## amorphous SiO2 film on a β-Ga2O3(-201) substrate, mean line of the regular Ga atoms inside the β-Ga2O3 in a stack
HSE06 ΔSCF results
remark: one small model of the interface
difference of the Ga 2p binding energy from that of gaseous GaCl3 (the solid's counted from the valence band maximum of β-Ga2O3, and the gas's from the vacuum level): -11.43 eV

## N2 adsorbed on Cu(111)
detailed balance with unit sticking on optB88-vdW//rev-vdW-DF2 results
remark: the same calculation in rev-vdW-DF2 missed its lab check on binding energies
base-10 logarithm of the desorption rate constant in s⁻¹ at 200 °C: 12.2
base-10 logarithm of the desorption rate constant in s⁻¹ at 300 °C: 12.2
base-10 logarithm of the desorption rate constant in s⁻¹ at 400 °C: 12.2

## breakup of the free negative ion NbFCl4⁻ into NbCl4 and F⁻ fragments
ωB97M-V//ωB97X-D3(BJ) results
remark: not checked against measurements
dissociation energy at 0 K: 4.47 eV

## wurtzite AlN doped with 4.17% Sc on the cation sites, zero external stress, random alloy modelled by one Al46Sc2N48 SQS
r2SCAN+rVV10 results
remark: this method missed its lab check
optical dielectric constant normal to the c-axis: 4.29
out-of-plane optical dielectric constant (parallel to c): 4.49

## dissociation of aqueous [Pd(C2H3N3)(H2O)3]²⁺ into [Pd(C2H3N3)(OH)(H2O)2]⁺ and H⁺, ligand, in any protonation state: 1,2,4-triazole
ωB97M-V/SMD//B3LYP-D4 with no outer waters and a literature proton hydration energy results
remark: this method missed its lab check; the method's mean absolute error on like measurements is 4.1 log units
negative base-10 logarithm of the acid dissociation constant at 25 °C: -0.4
standard molar Gibbs energy of reaction at 25 °C: -2.2 kJ/mol

## gas-phase reaction GeMe(OMe)3 → Ge(OMe)3 + Me
PBE0-D3(BJ) results
bond dissociation enthalpy at 298 K: 327.6 kJ/mol
entropy of reaction at 298 K and 1 bar: 156 J/(mol K)

## antiparallel bilayer of Bi2Se3 on InSe in AbbA BaCbA stacking, sites labeled bottom to top, uppercase for anions and lowercase for cations, strained to the same lattice parameter
LDA results
remark: not checked against measurements
valence band edge referenced to the upper vacuum level: -5.720 eV
conduction band edge with respect to the vacuum level above the slab: -5.071 eV

## cubic TiC (titanium carbide) (space group Fm-3m, No. 225), Cu-for-C substitution (Cu_C), chemical potentials bounded by the elemental phases or spontaneous vacancy formation, competing compounds not considered
RPBE on r2SCAN geometries results
remark: not checked against measurements
E_sol(Cu), Ti-rich, μ_Cu = E_bulk(Cu): 2.65 eV
E_sol(Cu), C-rich, μ_Cu = E_bulk(Cu): 3.15 eV

## ZrSi2 (space group Cmcm), (131) surface, outer planes as cut: Si2/ZrSi/Si/Zr at depths of 0.0/0.2/2.1/2.2 Å, axes: 3.7 × 14.8 × 3.7 Å
RPBE//rev-vdW-DF2 results
remark: not checked against measurements
specific surface energy (at mid-range chemical potentials): 1.81 J m⁻²

## amorphous HfO2 bearing 6.7 OH groups per square nanometer, N atom (in C6H18HfN3; bonded to 2 C and Hf; accepting an H bond from O; one of 2 alike) of the adsorbed product of the step O-H* + Hf(NMe2)4 → O-Hf(NMe2)3* + HNMe2, θ = 0.84 nm⁻²
r2SCAN ΔSCF on r2SCAN+rVV10 geometries results
remark: not checked against measurements; one small patch, and a learned potential made the glass; the product may have lower forms
core-level shift (CLS) of N 1s referenced to the N atom with 2 C and one Hf as nearest neighbors in an isolated Hf(NMe2)4 molecule: -0.90 eV
initial-state N 1s binding energy shift (vs. N bound to 2 C and Hf in gaseous TDMAH): -0.05 eV
part of the N 1s core-level shift arising from screening of the core hole, referenced to N bonded to 2 C and Hf in tetrakis(dimethylamino)hafnium vapor: -0.85 eV

## bare CoSi2(111), ending in a Si-Co-Si trilayer, Ti atom (bonded to 4 Cl, and to Co and 2 Si of the surface) of intact adsorbed TiCl4, coverage 0.91 per nm²
PBEsol ΔSCF on r2SCAN+rVV10 geometries results
remark: not checked against measurements; at best metastable, as a reacted form is lower; less sure for a transition metal in a compound
Ti 2p3/2 binding energy shift relative to Ti bonded to 4 Cl in gas-phase TiCl4, with the work function of the adsorbate-free surface added: -4.18 eV

## amorphous In-Ga oxide (In:Ga = 1:1), In atom (bonded to 6 O; to 5 O without the defect; 2.61 Å from the defect) at an O vacancy (charge +2; the missing O was bonded to 2 In and 1 Ga; nearest metals In at 2.1 Å, Ga at 2.5 Å, In at 2.6 Å, In at 3.2 Å and In at 3.3 Å)
LAK on r2SCAN geometries results
remark: such values missed their lab check, which had only other elements; a learned potential made the glass; includes a lasting rearrangement of the glass
indium-115 quadrupolar coupling C_Q: 182 MHz